formula; symmetry; system; method; remark; result
Hf2OBr5; I4/mmm; -; r²SCAN; -; "density 5.036 g/cm³; mean distance to the nearest neighbour 2.387 Å; lattice constant a 7.437 Å; lattice constant c 9.212 Å; mean distance from the Br site to its 2 nearest neighbours 2.658 Å"
TiRhCoCu; F-43m; -; LDA; -; volume 12.2 Å³/atom
As2SO2; C2; +1.5% biaxial strain in the (001) plane; LDA; -; calculated band gap 2.39 eV
TaPt6Sn; P4/mmm; -; MACE-MPA-0 (machine-learned potential); without LO-TO splitting; highest zone-center phonon 164 cm-1
CaAg2Se4; I4_1/a; at 1 GPa; PBEsol; -; volume 23.3 Å³/atom
Cu6BiSn; P-6m2; -; r²SCAN; -; bulk modulus 102 GPa
cubic lead cobalt tungstate; -; -; TPSS; -; magnetic moment 0.30 μB/atom
Ta5Nb3; P4/mmm; +1.5% biaxial strain in the (001) plane, other dimensions held; SOGGA; doubtful; energy relative to the unstrained cell 9.787 meV/atom
In2Ga4AlP7; R3m; at 4.5 GPa; HSE06; -; "lattice constant a 3.881 Å; lattice constant c 66.85 Å; density 4.298 g/cm³; mean distance to the nearest neighbour 2.347 Å; shortest distance from P to its first shell of neighbours 2.318 Å; longest distance from P to its first shell of neighbours 2.505 Å"
Pd6AuPt; P4/mmm; -; EAM (force field); -; "shear modulus (Hill average) 49.63 GPa; Young's modulus (Hill average) 136.9 GPa; elastic constant C11 231.0 GPa; elastic constant C12 172.1 GPa; elastic constant C13 167.6 GPa; elastic constant C33 222.2 GPa"
GeTeF6; R-3; at 15 GPa; optB86b-vdW; -; hole mass (harmonic mean over directions) 0.623 m_e
NbNi7; Fm-3m; -; SevenNet-0 (machine-learned potential); -; bulk modulus 215 GPa
Y6Al2CN; P4/mmm; -; SevenNet-0 (machine-learned potential); without LO-TO splitting; highest zone-center phonon 465 cm-1
Mo2ReSnS8; Pmm2; Pmm2 order with 57% unlike pairs; HSE06+D3(BJ); -; density of states within about 0.4 eV of the Fermi level 0.193 states/eV per atom
CoPdNi; Imm2; -0.8% biaxial strain in the (001) plane; PBEsol; -; "orbital moment of the most magnetic element 0.079 μB; energy relative to the unstrained cell 1.772 meV/atom; mean in-plane stress, positive in tension -2.942 GPa"
Cs2RuCl2Br4; I4/mmm; -; PBEsol+SOC; -; "density of states within about 0.2 eV of the Fermi level 0.688 states/eV per atom; largest spin moment on one atom 1.383 μB; largest orbital moment on one atom, in size 0.227 μB"